Relaxed structures from a DFT study of these cases:
- an O vacancy with added N near the interface of amorphous HfO2 on monolayer MoS2
- an O vacancy near the interface of amorphous HfO2 on monolayer MoS2

They can include metastable forms and reference structures, such as a clean host or a free molecule. Learned potentials proposed many of the starting structures, and made any amorphous part.

A periodic cell (H8Hf46Mo16NO95S32, charge +2, net moment 1 μB), relaxed in HSE06+D3(BJ):
198
Lattice="12.6898 0 0 0 10.9897 0 0 0 19.6023" pbc="T T T"
S 7.956 1.348 1.588
S 11.189 1.339 1.621
S 0.088 4.089 1.624
S 6.359 4.101 1.625
S 9.577 4.081 1.579
S 1.658 6.847 1.638
S 7.947 6.844 1.588
S 11.173 6.838 1.571
S 0.084 9.625 1.619
S 3.239 9.596 1.642
S 6.374 9.601 1.633
S 9.58 9.603 1.595
S 1.648 1.359 1.729
S 4.8 1.368 1.652
S 3.218 4.104 1.694
S 4.782 6.864 1.679
Mo 9.556 0.442 3.118
Mo 7.979 3.186 3.117
Mo 11.162 3.188 3.14
Mo 0.051 5.929 3.146
Mo 9.558 5.93 3.095
Mo 7.979 8.672 3.128
Mo 11.176 8.67 3.111
Mo 0.036 0.424 3.22
Mo 3.265 0.413 3.21
Mo 6.398 0.441 3.167
Mo 1.627 3.215 3.236
Mo 4.814 3.186 3.207
Mo 3.223 5.943 3.214
Mo 6.394 5.934 3.165
Mo 1.647 8.681 3.168
Mo 4.813 8.684 3.197
S 11.119 6.836 4.626
S 9.581 9.572 4.623
S 4.844 1.348 4.737
S 7.99 1.371 4.666
S 11.092 1.362 4.671
S 0.008 4.128 4.708
S 6.433 4.103 4.698
S 9.56 4.114 4.652
S 8.003 6.848 4.668
S 1.611 6.857 4.717
S 4.834 6.851 4.732
S 0.044 9.55 4.69
S 3.225 9.568 4.734
S 6.427 9.593 4.708
S 1.72 1.335 4.765
S 3.243 4.126 4.766
N 1.795 1.375 6.315
H 8.946 10.051 6.701
H 11.107 7.469 6.995
H 8.868 3.447 7.14
O 11.692 10.686 7.205
O 11.797 2.605 7.304
O 8.957 10.759 7.349
H 6.224 5.48 7.423
O 11.985 7.563 7.37
Hf 10.502 1.198 7.523
O 6.656 6.345 7.524
O 1.36 4.834 7.566
O 3.423 6.667 7.608
O 5.257 3.993 7.767
O 4.152 9.905 7.831
O 8.774 2.845 7.891
O 1.749 9.876 7.934
O 5.06 1.172 8.181
Hf 3.467 4.755 8.152
Hf 2.961 0.654 8.268
Hf 0.717 2.992 8.344
O 2.791 2.779 8.372
O 10.972 5.006 8.43
Hf 12.511 9.371 8.367
O 7.412 8.996 8.529
Hf 6.488 2.667 8.637
Hf 12.677 5.947 8.575
Hf 3.088 8.317 8.573
Hf 5.862 10.298 8.791
O 1.118 7.643 9.042
O 7.371 0.722 9.234
O 0.918 1.213 9.22
Hf 7.072 7.052 9.264
O 10.334 0.722 9.423
O 10.583 8.846 9.412
Hf 8.977 10.049 9.419
O 8.994 6.434 9.454
O 5.113 8.038 9.506
O 7.369 4.432 9.577
Hf 9.497 4.417 9.652
O 0.605 4.228 9.935
O 3.573 5.232 10.136
O 3.033 0.22 10.241
O 0.27 9.815 10.316
O 5.826 2.572 10.502
O 12.15 6.548 10.507
O 11.054 3.2 10.572
O 2.893 8.277 10.682
O 5.646 10.592 10.722
O 8.346 8.54 10.869
O 8.467 2.681 10.988
Hf 10.109 7.356 10.956
Hf 1.034 0.569 11.129
O 6.298 6.214 11.066
Hf 4.426 6.965 11.21
Hf 0.724 8.066 11.179
Hf 10.201 1.585 11.311
O 8.759 10.95 11.303
Hf 6.985 1.077 11.394
O 10.177 5.346 11.393
Hf 6.725 4.17 11.575
Hf 2.851 4.018 11.704
Hf 12.115 4.674 11.661
Hf 3.915 10.223 11.814
O 1.415 5.379 12.043
O 1.769 2.328 12.063
O 11.525 8.312 12.122
O 11.962 0.821 12.187
O 4.806 4.18 12.391
O 5.022 8.568 12.41
O 1.925 10.255 12.407
Hf 8.171 9.319 12.768
O 4.425 0.64 13.008
O 6.791 2.423 13.014
O 8.081 4.703 13.035
O 9.196 7.417 13.001
O 1.425 7.897 13.006
O 3.644 6.485 13.071
O 6.983 10.865 13.123
O 9.712 1.72 13.282
O 12.235 3.584 13.372
O 9.852 9.864 13.536
O 12.096 6.171 13.661
O 2.7 4.028 13.755
Hf 1.674 6.111 14.022
Hf 11.077 0.391 14.139
Hf 10.963 7.978 14.072
Hf 1.219 2.587 14.182
O 5.931 5.975 14.203
Hf 8.451 3.043 14.286
Hf 4.899 7.737 14.284
Hf 5.8 0.916 14.416
Hf 7.967 6.317 14.406
O 7.062 8.334 14.351
Hf 1.506 9.482 14.357
Hf 4.582 4.497 14.519
O 12.168 9.633 14.508
O 1.621 0.557 14.649
O 3.459 9.114 14.795
O 9.912 6.208 15.149
O 4.701 2.508 15.159
Hf 11.476 4.809 15.196
O 0.846 4.577 15.336
O 12.36 1.77 15.358
O 10.103 3.295 15.449
O 1.222 7.581 15.359
O 7.43 1.803 15.514
O 7.719 4.563 15.512
O 3.36 5.906 15.458
O 5.604 10.353 15.654
O 10.102 0.566 15.817
O 9.903 8.731 15.881
O 2.156 2.598 16.113
O 5.133 7.847 16.317
O 11.905 6.536 16.455
O 7.756 6.986 16.478
O 5.194 4.543 16.603
Hf 6.943 8.937 16.559
O 1.562 9.692 16.617
Hf 1.187 0.728 16.723
Hf 3.792 9.521 16.82
Hf 11.137 2.095 17.052
Hf 4.141 2.443 17.117
Hf 10.102 7.145 17.129
O 7.99 10.529 17.144
O 11.743 4.082 17.169
O 3.244 0.542 17.306
Hf 1.129 3.992 17.311
Hf 7.127 5.101 17.337
Hf 0.738 7.746 17.251
O 11.987 0.14 17.413
Hf 10.179 10.204 17.363
Hf 7.664 1.562 17.487
Hf 3.705 6.005 17.45
O 1.548 5.936 17.85
O 2.968 7.931 17.791
O 5.726 1.59 17.931
O 11.561 8.48 17.945
O 0.463 2.215 18.025
O 3.157 4.005 18.041
O 7.75 3.45 18.111
O 5.541 9.461 18.13
O 9.656 1.274 18.199
O 9.08 5.686 18.233
O 8.943 8.554 18.295
O 5.575 6.116 18.51
H 5.726 10.329 18.509
H 9.458 4.896 18.626
H 5.729 6.904 19.037
H 8.866 8.399 19.237

A periodic cell (H8Hf46Mo16NO95S32, charge +1), relaxed in HSE06+D3(BJ):
198
Lattice="12.6898 0 0 0 10.9897 0 0 0 19.6023" pbc="T T T"
S 7.957 1.438 1.627
S 9.587 4.164 1.62
S 7.954 6.934 1.615
S 11.184 6.923 1.604
S 9.589 9.694 1.618
S 11.205 1.433 1.678
S 4.787 1.457 1.71
S 0.09 4.167 1.678
S 3.228 4.189 1.736
S 6.365 4.188 1.664
S 1.666 6.933 1.679
S 4.786 6.96 1.713
S 0.105 9.718 1.667
S 3.236 9.708 1.704
S 6.369 9.701 1.668
S 1.658 1.45 1.792
Mo 9.562 6.019 3.126
Mo 11.185 8.761 3.141
Mo 6.397 0.536 3.21
Mo 9.562 0.528 3.15
Mo 7.986 3.277 3.157
Mo 11.16 3.277 3.193
Mo 0.058 6.014 3.184
Mo 6.402 6.027 3.196
Mo 1.651 8.763 3.216
Mo 4.815 8.78 3.236
Mo 7.983 8.764 3.152
Mo 0.061 0.511 3.283
Mo 3.252 0.526 3.29
Mo 1.652 3.297 3.292
Mo 4.822 3.28 3.252
Mo 3.232 6.028 3.253
S 9.588 9.655 4.644
S 11.092 1.439 4.717
S 7.998 1.46 4.703
S 6.444 4.202 4.734
S 9.559 4.211 4.694
S 8.009 6.944 4.694
S 11.121 6.927 4.652
S 0.054 9.63 4.739
S 6.434 9.684 4.742
S 4.851 1.449 4.791
S 0.014 4.216 4.751
S 3.255 4.213 4.815
S 1.618 6.935 4.758
S 4.843 6.943 4.765
S 3.226 9.657 4.781
S 1.702 1.47 4.89
N 1.863 1.57 6.419
H 8.936 10.071 6.687
H 11.118 7.422 6.996
H 8.865 3.425 7.121
O 11.67 10.668 7.211
O 11.768 2.627 7.313
O 8.937 10.767 7.348
H 6.225 5.459 7.408
O 11.998 7.526 7.366
Hf 10.502 1.191 7.52
O 1.417 4.793 7.522
O 6.646 6.328 7.519
O 3.447 6.649 7.613
O 5.273 3.966 7.731
O 4.15 9.888 7.815
O 8.773 2.837 7.884
O 1.749 9.833 7.903
O 5.069 1.151 8.138
Hf 3.489 4.725 8.149
Hf 2.963 0.65 8.204
Hf 0.8 2.911 8.194
Hf 12.522 9.336 8.329
O 10.931 5.038 8.385
O 7.407 8.982 8.507
Hf 6.487 2.643 8.618
O 2.864 2.791 8.638
Hf 0.005 5.875 8.554
Hf 3.087 8.296 8.56
Hf 5.858 10.285 8.765
O 1.13 7.586 9.026
O 7.364 0.707 9.226
O 0.891 1.172 9.172
Hf 7.06 7.048 9.252
O 10.317 0.7 9.419
O 8.971 6.418 9.442
O 10.57 8.817 9.392
Hf 8.976 10.028 9.402
O 5.113 8.027 9.504
O 7.363 4.404 9.56
Hf 9.493 4.407 9.606
O 0.552 4.181 9.832
O 3.584 5.247 10.128
O 3.006 0.178 10.203
O 0.26 9.772 10.281
O 5.813 2.551 10.482
O 11.016 3.176 10.543
O 12.151 6.51 10.478
O 2.892 8.257 10.671
O 5.63 10.578 10.695
Hf 10.106 7.33 10.927
O 8.336 8.516 10.85
O 8.439 2.649 10.99
Hf 1.022 0.538 11.071
O 6.299 6.194 11.055
Hf 0.723 8.028 11.142
Hf 4.424 6.939 11.197
Hf 10.182 1.563 11.295
O 8.745 10.922 11.29
Hf 6.969 1.053 11.376
O 10.178 5.322 11.36
Hf 6.726 4.145 11.55
Hf 2.862 3.952 11.628
Hf 12.117 4.626 11.591
Hf 3.893 10.197 11.773
O 1.747 2.285 12.023
O 1.425 5.317 11.985
O 11.523 8.276 12.097
O 11.946 0.789 12.155
O 4.8 4.163 12.355
O 5.023 8.557 12.389
O 1.906 10.222 12.375
Hf 8.166 9.293 12.745
O 4.412 0.608 12.982
O 6.77 2.397 13.005
O 8.076 4.674 13.02
O 9.188 7.387 12.978
O 1.423 7.853 12.97
O 3.65 6.472 13.072
O 6.974 10.837 13.106
O 9.7 1.686 13.271
O 12.227 3.555 13.325
O 9.849 9.83 13.512
O 12.102 6.145 13.64
O 2.699 3.982 13.694
Hf 1.669 6.066 13.977
Hf 10.96 7.94 14.044
Hf 11.076 0.356 14.108
Hf 1.211 2.556 14.133
O 5.925 5.951 14.189
Hf 8.438 3.011 14.267
Hf 4.908 7.727 14.256
O 7.062 8.305 14.335
Hf 1.502 9.442 14.318
Hf 5.785 0.885 14.389
Hf 7.962 6.286 14.389
Hf 4.568 4.47 14.486
O 12.165 9.594 14.483
O 1.611 0.52 14.614
O 3.452 9.084 14.771
O 4.696 2.482 15.131
O 9.909 6.176 15.125
Hf 11.472 4.776 15.158
O 12.353 1.739 15.319
O 0.84 4.532 15.292
O 1.23 7.538 15.324
O 10.096 3.264 15.421
O 3.326 5.828 15.446
O 7.422 1.766 15.496
O 7.717 4.535 15.498
O 5.598 10.312 15.624
O 10.099 0.528 15.789
O 9.902 8.696 15.862
O 2.155 2.563 16.072
O 5.12 7.809 16.294
O 11.905 6.498 16.425
O 7.752 6.961 16.467
Hf 6.927 8.905 16.545
O 5.192 4.515 16.577
O 1.558 9.657 16.584
Hf 1.184 0.695 16.683
Hf 3.779 9.483 16.795
Hf 11.134 2.062 17.018
Hf 4.136 2.41 17.089
O 11.743 4.047 17.131
Hf 10.108 7.113 17.11
O 7.985 10.486 17.131
Hf 0.742 7.706 17.217
O 3.239 0.508 17.27
Hf 1.127 3.955 17.271
Hf 7.12 5.07 17.324
Hf 10.182 10.171 17.341
O 11.987 0.107 17.378
Hf 3.697 5.961 17.43
Hf 7.658 1.526 17.467
O 1.544 5.894 17.823
O 2.957 7.892 17.762
O 5.718 1.553 17.901
O 11.578 8.446 17.91
O 0.461 2.181 17.984
O 3.15 3.961 18.016
O 7.741 3.414 18.087
O 5.525 9.431 18.108
O 9.655 1.242 18.167
O 9.076 5.656 18.213
O 8.982 8.527 18.3
O 5.556 6.057 18.505
H 5.707 10.294 18.499
H 9.452 4.879 18.633
H 5.689 6.771 19.133
H 8.923 8.373 19.244

A periodic cell (H8Hf46Mo16NO95S32, charge +1), relaxed in HSE06+D3(BJ):
198
Lattice="12.6898 0 0 0 10.9897 0 0 0 19.6023" pbc="T T T"
S 9.701 4.252 1.648
S 8.062 7.026 1.637
S 11.299 7.016 1.625
S 9.7 9.79 1.629
S 8.069 1.533 1.658
S 11.332 1.524 1.723
S 0.209 4.252 1.725
S 6.473 4.28 1.697
S 1.778 7.032 1.712
S 4.895 7.057 1.741
S 0.223 9.832 1.709
S 3.344 9.82 1.748
S 6.476 9.801 1.69
S 4.891 1.554 1.756
S 3.33 4.281 1.784
S 1.772 1.553 1.861
Mo 9.673 6.113 3.145
Mo 6.511 0.631 3.241
Mo 9.676 0.618 3.178
Mo 8.097 3.372 3.188
Mo 11.269 3.371 3.232
Mo 0.167 6.11 3.214
Mo 6.511 6.123 3.224
Mo 8.095 8.86 3.17
Mo 11.295 8.857 3.16
Mo 0.178 0.612 3.347
Mo 4.935 3.379 3.293
Mo 3.343 6.128 3.289
Mo 1.761 8.861 3.252
Mo 4.928 8.877 3.265
Mo 3.367 0.63 3.352
Mo 1.763 3.396 3.36
S 8.114 1.552 4.73
S 9.666 4.312 4.725
S 8.121 7.041 4.717
S 11.226 7.025 4.667
S 9.699 9.744 4.662
S 11.193 1.534 4.76
S 4.982 1.55 4.836
S 0.109 4.322 4.795
S 6.56 4.302 4.768
S 1.724 7.032 4.792
S 4.958 7.043 4.795
S 0.158 9.712 4.776
S 3.34 9.746 4.818
S 6.55 9.776 4.766
S 3.374 4.322 4.859
S 1.83 1.581 4.982
N 2.003 1.668 6.537
H 8.923 10.084 6.685
H 8.871 3.39 7.122
H 11.007 7.371 7.113
O 11.694 10.664 7.242
O 8.951 10.775 7.349
O 11.819 2.623 7.435
H 6.204 5.402 7.408
O 11.921 7.479 7.383
Hf 10.52 1.193 7.549
O 1.447 4.723 7.534
O 6.581 6.285 7.528
O 3.473 6.636 7.542
O 5.193 3.865 7.709
O 4.126 9.775 7.804
O 8.795 2.799 7.885
O 1.735 9.72 7.878
Hf 2.918 0.443 8.199
O 4.957 1.076 8.178
Hf 3.472 4.75 8.153
Hf 0.854 2.872 8.286
O 10.846 5.028 8.327
Hf 12.475 9.27 8.334
Hf 12.634 5.805 8.533
O 7.377 8.974 8.47
Hf 6.419 2.576 8.626
Hf 3.079 8.193 8.602
Hf 5.806 10.223 8.805
O 1.124 7.489 9.007
O 0.984 1.082 9.144
O 7.306 0.671 9.205
Hf 7.026 7.053 9.239
O 2.815 3.084 9.293
O 10.298 0.679 9.428
O 8.918 6.394 9.418
O 10.527 8.808 9.362
Hf 8.935 10.025 9.389
O 7.319 4.326 9.527
O 5.1 8.031 9.535
Hf 9.449 4.383 9.576
O 0.41 4.174 9.816
O 3.53 5.449 10.063
O 3.005 0.047 10.193
O 0.254 9.69 10.265
O 12.066 6.494 10.417
O 5.764 2.506 10.482
O 10.94 3.163 10.551
O 2.877 8.198 10.721
O 5.627 10.536 10.733
O 8.292 8.505 10.825
Hf 10.056 7.312 10.906
O 8.38 2.603 11.01
O 6.32 6.177 11.03
Hf 1.01 0.465 11.085
Hf 0.703 7.932 11.124
Hf 10.143 1.538 11.304
Hf 2.789 3.89 11.343
O 10.111 5.31 11.341
Hf 4.429 6.875 11.26
O 8.703 10.901 11.278
Hf 6.931 1.036 11.399
Hf 6.684 4.123 11.519
Hf 12.045 4.627 11.606
Hf 3.88 10.119 11.788
O 1.388 5.307 11.888
O 1.665 2.229 11.97
O 11.908 0.723 12.127
O 11.488 8.228 12.075
O 4.705 4.25 12.186
O 5.057 8.53 12.408
O 1.891 10.184 12.383
Hf 8.124 9.266 12.737
O 4.389 0.549 12.986
O 6.678 2.403 13.006
O 8.035 4.64 13
O 9.137 7.36 12.953
O 1.359 7.811 12.962
O 3.613 6.498 13.126
O 6.98 10.84 13.137
O 9.667 1.646 13.274
O 12.178 3.504 13.293
O 9.821 9.786 13.486
O 2.655 3.937 13.574
O 12.047 6.076 13.566
Hf 1.647 6 13.922
Hf 10.919 7.897 14.018
Hf 11.056 0.311 14.095
Hf 1.193 2.53 14.07
O 5.879 5.912 14.148
Hf 8.391 2.98 14.248
Hf 4.904 7.72 14.276
O 7.044 8.274 14.346
Hf 1.468 9.389 14.311
Hf 5.74 0.842 14.401
Hf 4.491 4.429 14.393
Hf 7.919 6.246 14.368
O 12.127 9.539 14.479
O 1.564 0.479 14.586
O 3.425 9.057 14.764
O 4.65 2.461 15.084
Hf 11.432 4.73 15.12
O 9.866 6.136 15.089
O 0.799 4.486 15.238
O 12.319 1.709 15.288
O 1.23 7.472 15.299
O 10.052 3.23 15.404
O 3.256 5.705 15.435
O 7.385 1.734 15.483
O 7.684 4.5 15.481
O 5.568 10.247 15.619
O 10.067 0.483 15.769
O 9.843 8.661 15.845
O 2.132 2.533 16.03
O 11.863 6.485 16.349
O 5.085 7.751 16.308
O 5.154 4.469 16.548
O 7.712 6.913 16.457
Hf 1.155 0.664 16.644
Hf 6.909 8.863 16.561
O 1.52 9.617 16.561
Hf 3.744 9.448 16.791
Hf 11.105 2.029 16.988
Hf 4.102 2.401 17.05
O 11.712 4.024 17.095
Hf 10.065 7.073 17.078
O 7.951 10.459 17.128
O 3.208 0.476 17.234
Hf 1.097 3.921 17.221
Hf 0.708 7.663 17.178
Hf 7.069 5.028 17.304
Hf 10.152 10.135 17.323
O 11.958 0.071 17.354
Hf 7.627 1.499 17.449
Hf 3.659 5.913 17.401
O 2.915 7.85 17.743
O 1.494 5.855 17.796
O 5.68 1.523 17.86
O 0.429 2.154 17.944
O 11.533 8.397 17.884
O 3.106 3.924 18.004
O 9.629 1.214 18.145
O 7.704 3.383 18.082
O 5.491 9.397 18.111
O 9.039 5.625 18.199
O 8.931 8.49 18.281
O 5.502 5.992 18.507
H 5.672 10.266 18.489
H 9.414 4.842 18.608
H 5.627 6.704 19.14
H 8.854 8.29 19.216

A periodic cell (H8Hf46Mo16NO95S32, charge -1), relaxed in HSE06+D3(BJ):
198
Lattice="12.6898 0 0 0 10.9897 0 0 0 19.6023" pbc="T T T"
S 7.919 1.477 1.614
S 9.568 4.185 1.616
S 11.158 6.936 1.587
S 7.923 6.96 1.597
S 9.544 9.728 1.589
S 11.194 1.449 1.684
S 1.66 1.5 1.707
S 4.718 1.483 1.745
S 0.093 4.168 1.712
S 6.324 4.213 1.658
S 1.632 6.978 1.666
S 4.748 7.009 1.7
S 0.064 9.788 1.655
S 3.193 9.796 1.725
S 6.332 9.751 1.654
S 3.155 4.198 1.777
Mo 9.512 0.551 3.139
Mo 9.533 6.046 3.114
Mo 7.943 8.798 3.128
Mo 11.128 8.787 3.105
Mo 0.119 0.609 3.24
Mo 6.379 0.567 3.207
Mo 7.954 3.311 3.151
Mo 11.129 3.296 3.197
Mo 0.04 6.059 3.18
Mo 3.193 6.088 3.245
Mo 6.367 6.061 3.177
Mo 1.607 8.808 3.2
Mo 4.795 8.831 3.226
Mo 3.133 0.623 3.339
Mo 1.62 3.214 3.346
Mo 4.793 3.32 3.258
S 11.088 6.968 4.634
S 9.551 9.678 4.612
S 7.973 1.496 4.705
S 11.075 1.453 4.726
S 6.417 4.245 4.726
S 9.529 4.24 4.687
S 1.585 6.987 4.746
S 4.817 6.991 4.745
S 7.974 6.978 4.672
S 0.009 9.693 4.698
S 6.407 9.718 4.732
S 4.829 1.489 4.795
S 12.666 4.247 4.761
S 3.228 4.26 4.818
S 3.177 9.692 4.779
S 1.726 1.536 5.141
H 8.97 10.086 6.648
N 2.158 1.76 6.73
H 11.324 7.36 6.797
H 8.905 3.383 7.108
O 9.038 10.748 7.342
O 11.8 10.666 7.306
O 11.898 2.611 7.447
H 6.255 5.405 7.386
O 12.095 7.456 7.369
Hf 10.598 1.183 7.491
O 6.617 6.288 7.541
O 3.523 6.637 7.509
O 1.484 4.718 7.559
O 5.257 3.864 7.71
O 4.201 9.743 7.824
O 8.836 2.816 7.891
O 1.811 9.69 7.932
Hf 3.521 4.751 8.095
Hf 2.988 0.421 8.202
O 5.037 1.062 8.196
Hf 0.963 2.811 8.233
O 10.941 4.979 8.383
Hf 12.559 9.244 8.366
Hf 0.021 5.786 8.546
O 7.437 8.974 8.475
Hf 6.477 2.577 8.611
Hf 3.164 8.153 8.638
Hf 5.871 10.222 8.813
O 1.211 7.447 9.068
O 7.377 0.672 9.206
O 1.049 1.086 9.21
Hf 7.078 7.056 9.239
O 2.904 3.128 9.326
O 10.332 0.709 9.403
O 8.977 6.384 9.416
O 10.596 8.812 9.374
Hf 9.005 10.036 9.374
O 7.358 4.341 9.533
Hf 9.492 4.371 9.591
O 5.157 8.002 9.563
O 0.615 4.184 9.938
O 3.529 5.533 9.996
O 3.077 0.053 10.223
O 0.346 9.653 10.31
O 12.081 6.496 10.407
O 5.83 2.511 10.479
O 11.028 3.18 10.554
O 5.708 10.534 10.747
O 2.954 8.192 10.787
O 8.352 8.518 10.821
Hf 10.104 7.319 10.901
O 8.459 2.624 10.991
O 6.407 6.199 11.046
Hf 1.083 0.455 11.117
Hf 2.671 3.974 11.225
Hf 0.778 7.871 11.156
Hf 10.213 1.547 11.279
Hf 4.489 6.802 11.311
O 8.768 10.912 11.274
Hf 7 1.052 11.388
O 10.146 5.311 11.364
Hf 6.702 4.144 11.506
Hf 12.08 4.657 11.608
Hf 3.942 10.087 11.777
O 1.397 5.496 11.897
O 1.691 2.26 11.982
O 11.957 0.729 12.131
O 4.7 4.411 12.101
O 11.537 8.217 12.083
O 5.147 8.513 12.406
O 1.985 10.219 12.435
Hf 8.17 9.289 12.728
O 4.449 0.513 12.999
O 6.707 2.437 12.986
O 8.06 4.665 12.993
O 9.178 7.382 12.957
O 1.393 7.872 13.017
O 7.055 10.883 13.148
O 3.651 6.55 13.203
O 9.717 1.678 13.256
O 12.234 3.557 13.302
O 2.655 4.014 13.536
O 9.869 9.811 13.477
O 12.089 6.124 13.619
Hf 1.671 6.053 13.959
Hf 10.958 7.934 14.019
Hf 11.099 0.345 14.092
Hf 1.238 2.578 14.069
Hf 8.432 3.008 14.232
O 5.917 5.957 14.15
Hf 4.973 7.785 14.295
Hf 1.514 9.435 14.343
Hf 5.778 0.867 14.395
Hf 4.493 4.499 14.357
Hf 7.962 6.271 14.364
O 7.11 8.307 14.361
O 12.166 9.577 14.486
O 1.609 0.522 14.603
O 3.465 9.079 14.798
O 4.678 2.514 15.033
Hf 11.468 4.769 15.147
O 9.909 6.176 15.101
O 12.356 1.747 15.279
O 0.831 4.525 15.263
O 1.253 7.515 15.347
O 10.092 3.263 15.393
O 7.428 1.772 15.473
O 7.734 4.527 15.473
O 3.263 5.707 15.472
O 5.62 10.257 15.607
O 10.105 0.514 15.761
O 9.873 8.696 15.846
O 2.174 2.582 16.029
O 5.139 7.777 16.33
O 11.896 6.501 16.414
O 5.193 4.499 16.525
O 7.755 6.929 16.451
Hf 6.97 8.883 16.586
O 1.56 9.66 16.593
Hf 1.204 0.707 16.653
Hf 3.795 9.485 16.813
Hf 11.147 2.058 16.986
Hf 4.149 2.465 17.015
O 11.747 4.045 17.107
Hf 10.091 7.11 17.09
O 7.991 10.505 17.111
O 3.262 0.52 17.208
Hf 1.137 3.961 17.239
Hf 0.739 7.702 17.221
O 11.996 0.108 17.342
Hf 7.109 5.054 17.299
Hf 10.185 10.174 17.323
Hf 7.663 1.536 17.444
Hf 3.7 5.947 17.42
O 5.715 1.571 17.816
O 1.532 5.892 17.821
O 2.955 7.884 17.75
O 0.471 2.186 17.938
O 11.539 8.452 17.889
O 3.15 3.963 18
O 9.667 1.244 18.13
O 7.75 3.414 18.071
O 5.542 9.429 18.113
O 9.069 5.656 18.196
O 8.905 8.521 18.247
O 5.55 5.993 18.5
H 5.723 10.265 18.556
H 9.434 4.913 18.684
H 8.806 8.37 19.19
H 5.646 6.568 19.266
